Calculated properties

PbBeF6 (space group P-1) by DFT-r2SCAN => average potential for lithium uptake down to 1.5 V 3.80 V, gravimetric Li capacity (1.5 V lower cut-off) 325 mAh/g, volume expansion on discharge to 1.5 V vs. Li metal 31 %
Al3Sn2F17 (space group Cm) by DFT-r2SCAN => average potential for lithium uptake down to 1.5 V 3.15 V, gravimetric Li capacity (1.5 V lower cut-off) 334 mAh/g, volume expansion on discharge to 1.5 V vs. Li metal 11 %
Co4B6O13 (space group I-43m) by r2SCAN+U => average potential for lithium uptake down to 1.5 V 2.33 V, gravimetric Li capacity (1.5 V lower cut-off) 422 mAh/g, volume expansion on discharge to 1.5 V vs. Li metal 18 %, theoretical Co redox share of the capacity, assuming full reduction 100 %
CaFe3Ti4O12 (space group Im-3) by r2SCAN+U => average potential for lithium uptake down to 1.5 V 2.15 V, gravimetric Li capacity (1.5 V lower cut-off) 272 mAh/g, volume expansion on discharge to 1.5 V vs. Li metal 20 %, theoretical Fe redox share of the capacity, assuming full reduction 100 %
SnPO3Cl3 (space group C2/m) by DFT-r2SCAN => average potential for lithium uptake down to 1.5 V 2.74 V, gravimetric Li capacity (1.5 V lower cut-off) 463 mAh/g, volume expansion on discharge to 1.5 V vs. Li metal 15 %, theoretical Sn redox share of the capacity, assuming full reduction 76 %
MnF4 (space group Cmce) by r2SCAN+U => average potential for lithium uptake down to 1.5 V 3.32 V, gravimetric Li capacity (1.5 V lower cut-off) 819 mAh/g, volume expansion on discharge to 1.5 V vs. Li metal 34 %
Ni3(AsO4)2 (space group R-3m) by r2SCAN+U => average potential for lithium uptake down to 1.5 V 2.70 V, gravimetric Li capacity (1.5 V lower cut-off) 354 mAh/g, volume expansion on discharge to 1.5 V vs. Li metal 45 %, theoretical Ni redox share of the capacity, assuming full reduction 100 %
FePO4 (space group C2221) by r2SCAN+U => average potential for lithium uptake down to 1.5 V 2.70 V, gravimetric Li capacity (1.5 V lower cut-off) 533 mAh/g, volume expansion on discharge to 1.5 V vs. Li metal -5 %, theoretical Fe redox share of the capacity, assuming full reduction 100 %